Computed values

| formula | method | remark | migration barrier of the Re interstitial or interstitialcy (along [4-510]) [eV] |
|---|---|---|---|
| Re diffusion along the Σ7 (21-30)[0001] symmetric tilt grain boundary in hcp Ru | RPBE | the same calculation in r2SCAN missed its lab check; may depend on the cell's width | 3.51 |